{"compound": "(120) MgAl₂SiN₄ surface", "space_group": "Pmn2₁", "method": "r²SCAN", "surface energy σ [J/m2]": 2.24}
{"compound": "HfVW", "space_group": "Imma", "system": "(001) surface", "method": "r²SCAN", "surface energy σ [J/m2]": 2.66}
{"compound": "V2GeN", "space_group": "P63/mmc", "system": "(10-10) surface", "method": "r²SCAN", "surface energy σ [J/m2]": 1.49}
{"compound": "(201̄) Bi₂InSe₄I surface", "space_group": "C2/m", "method": "r2SCAN+rVV10", "surface energy σ [J/m2]": 0.33}
{"compound": "V2OsC", "space_group": "P63/mmc", "system": "(0001) surface", "method": "r²SCAN", "surface energy σ [J/m2]": 2.94}
{"compound": "(010) MgSb₂Se₄ surface", "space_group": "Cmc2₁", "method": "r2SCAN+rVV10", "surface energy σ [J/m2]": 0.40}
{"compound": "(221) MnBe₃ surface", "space_group": "P4/mmm", "method": "r²SCAN", "surface energy σ [J/m2]": 2.62}
{"compound": "petedunnite (CaZnSi₂O₆)", "system": "(010) surface plane", "method": "r²SCAN", "surface energy σ [J/m2]": 0.95}
{"compound": "(102) tetragonal Ru₂Si₃ surface", "method": "r²SCAN", "remark": "may be polar", "surface energy σ [J/m2]": 1.83}
{"compound": "(100) InAlN₂ surface", "space_group": "Pna2₁", "method": "r²SCAN", "surface energy σ [J/m2]": 1.85}
{"compound": "(211) LiMgAs surface", "space_group": "F4̄3m", "method": "r²SCAN", "surface energy σ [J/m2]": 0.93}
{"compound": "(101̄0) NaCl surface", "space_group": "P6₃/mmc", "experiment": "NaCl (phase not stated): surface energy = 0.3 J/m² (77 K, in liquid nitrogen)", "method": "r²SCAN", "surface energy σ [J/m2]": 0.18}
{"compound": "(101̄0) ScMoSi surface", "space_group": "P6̄2m", "method": "r²SCAN", "surface energy σ [J/m2]": 2.06}
{"compound": "(112̄0) GaSiO₃ surface", "space_group": "P3̄1m", "method": "r²SCAN", "surface energy σ [J/m2]": 0.58}
{"compound": "(001) SrCaO₂ surface", "space_group": "P4/mmm", "method": "r²SCAN", "surface energy σ [J/m2]": 0.67}
{"compound": "Al5As3Se3", "space_group": "Pmm2", "system": "(100) surface", "method": "r2SCAN+rVV10", "surface energy σ [J/m2]": 0.81}
{"compound": "(310) cubic perovskite BaNbO₃ surface", "method": "r²SCAN", "surface energy σ [J/m2]": 1.46}
{"compound": "Ni2GeP", "space_group": "Pbcm", "system": "(230) surface, no spin", "method": "r²SCAN", "surface energy σ [J/m2]": 1.34}
{"compound": "(100) V-phase Ti₄Ni₄Si₇ surface", "system": "no spin", "method": "r²SCAN", "surface energy σ [J/m2]": 1.98}
{"compound": "Pb2Ti3O8", "space_group": "C2/m", "system": "(100) surface", "method": "r2SCAN+U", "surface energy σ [J/m2]": 0.14}
{"compound": "(100) Ga₃AlSb₄ surface", "space_group": "P4̄3m", "method": "r2SCAN+rVV10", "surface energy σ [J/m2]": 0.86}
{"compound": "(011̄4) Cd₂ZnTe₂Se surface", "space_group": "P3m1", "method": "r2SCAN+rVV10", "surface energy σ [J/m2]": 0.41}
{"compound": "(111̄) In₂AlPS₃ surface", "space_group": "Cm", "method": "r2SCAN+rVV10", "surface energy σ [J/m2]": 0.63}
{"compound": "Li2ZnGeO4", "space_group": "Pc", "system": "(032) surface", "method": "r²SCAN", "remark": "may be polar", "surface energy σ [J/m2]": 0.97}
{"compound": "dolomite (CaMg(CO₃)₂)", "system": "(101̄7) surface plane", "method": "r²SCAN", "surface energy σ [J/m2]": 0.73}
{"compound": "HfPtAl", "space_group": "P-62m", "system": "(11-20) surface", "method": "r²SCAN", "surface energy σ [J/m2]": 2.00}
{"compound": "(101) HfMn₄Ni₁₅ surface", "space_group": "P4/mmm", "method": "r²SCAN", "surface energy σ [J/m2]": 2.57}
{"compound": "(101̄0) hexagonal Mg₂Ni surface", "system": "no spin", "method": "r²SCAN", "surface energy σ [J/m2]": 1.26}
{"compound": "(411) VPt₈ surface", "space_group": "I4/mmm", "method": "r²SCAN", "surface energy σ [J/m2]": 1.95}
{"compound": "(110) As₄Se₄ surface", "space_group": "P2₁/c", "method": "r2SCAN+rVV10", "surface energy σ [J/m2]": 0.20}
{"compound": "(201) HfTi₅N₅ surface", "space_group": "C2/m", "method": "r²SCAN", "surface energy σ [J/m2]": 2.09}
{"compound": "(203̄) GeI₂Br₂ surface", "space_group": "C2/c", "method": "r2SCAN+rVV10", "surface energy σ [J/m2]": 0.12}